{"formula": "Mg4Se3S", "sg": "Pm-3m", "xc": "PET-OMAD-S (machine-learned potential)", "shear modulus (VRH average) [GPa]": 44.18, "VRH Young's modulus [GPa]": 108.7, "highest zone-center phonon frequency of the computed cell [cm-1]": 241.0, "mixing enthalpy with respect to Fm-3m MgS and Fm-3m MgSe [meV atom⁻¹]": 15.41, "Poisson's ratio (Voigt–Reuss–Hill average)": 0.230, "vL (polycrystal) [km/s]": 5.689}
{"formula": "NiPtCu2", "sg": "I4/mmm", "xc": "MACE-MPA-0 (machine-learned potential)", "shear modulus (VRH average) [GPa]": 58.65, "VRH Young's modulus [GPa]": 157.6, "second-order elastic constant C11 [GPa]": 208.8, "second-order elastic constant C12 [GPa]": 155.7, "second-order elastic constant C13 [GPa]": 144.3, "second-order elastic constant C33 [GPa]": 202.8}
{"formula": "CuAu-I Al0.5Ga0.5As", "xc": "PET-OMAD-S (machine-learned potential)", "shear modulus (VRH average) [GPa]": 36.91, "VRH Young's modulus [GPa]": 93.16, "highest zone-center phonon frequency of the computed cell [cm-1]": 358.3, "mixing enthalpy with respect to F-43m GaAs and F-43m AlAs [meV atom⁻¹]": 4.176, "Poisson's ratio (Voigt–Reuss–Hill average)": 0.262, "vL (polycrystal) [km/s]": 5.055}
{"formula": "rock salt potassium bromide", "sg": "Fm-3m, No. 225", "xc": "DFT-PBEsol", "shear modulus (VRH average) [GPa]": 8.32, "VRH Young's modulus [GPa]": 21.29, "second-order elastic constant C11 [GPa]": 38.56, "second-order elastic constant C12 [GPa]": 4.79, "second-order elastic constant C44 [GPa]": 4.96, "observed": "shear modulus = 7.86 GPa (NaCl structure, polycrystal, 298 K, Voigt-Reuss-Hill average of single-crystal constants, from single-crystal elastic constants), Young's modulus = 26.9 GPa (cubic, single crystal), C11 = 34.6 GPa (rock-salt, single crystal, 293 K), C12 = 5.8 GPa (cubic, single crystal, 298 K), C44 = 5.07 GPa (cubic, single crystal, 298 K)"}
{"formula": "PbMgSeTe", "sg": "R3m, No. 160", "xc": "PET-OMAD-S (machine-learned potential)", "shear modulus (VRH average) [GPa]": 25.01, "VRH Young's modulus [GPa]": 64.03, "second-order elastic constant C11 [GPa]": 79.91, "second-order elastic constant C12 [GPa]": 30.13, "second-order elastic constant C13 [GPa]": 35.51, "second-order elastic constant C33 [GPa]": 74.94}
{"formula": "ZrPtSi", "sg": "F-43m", "xc": "PET-OMAD-S (machine-learned potential)", "shear modulus (VRH average) [GPa]": 58.74, "VRH Young's modulus [GPa]": 156.4, "second-order elastic constant C11 [GPa]": 218.5, "second-order elastic constant C12 [GPa]": 122.3, "second-order elastic constant C44 [GPa]": 67.18, "Poisson's ratio (Voigt–Reuss–Hill average)": 0.331}
{"formula": "B2 cesium bromide", "xc": "DFT-PBEsol", "shear modulus (VRH average) [GPa]": 9.50, "VRH Young's modulus [GPa]": 23.76, "second-order elastic constant C11 [GPa]": 31.13, "second-order elastic constant C12 [GPa]": 8.20, "second-order elastic constant C44 [GPa]": 8.38, "Poisson's ratio (Voigt–Reuss–Hill average)": 0.250, "observed": "shear modulus = 8.81 GPa (CsCl structure, 300 K, Hill average of single-crystal constants, ultrasonic pulse), Young's modulus = 22 GPa, C11 = 30.63 GPa (CsCl type, single crystal, 298 K, adiabatic), C12 = 8.4 GPa (CsCl type, single crystal, 298 K), C44 = 7.2 GPa (CsCl type), Poisson's ratio = 0.26 (cubic, polycrystal, 293 K)"}
{"formula": "ordered Mg0.75Zn0.25O", "sg": "I4/mmm, No. 139", "xc": "DFT-PBEsol", "shear modulus (VRH average) [GPa]": 109.3, "VRH Young's modulus [GPa]": 268.9, "second-order elastic constant C11 [GPa]": 283.1, "second-order elastic constant C12 [GPa]": 105.2, "second-order elastic constant C13 [GPa]": 108.8}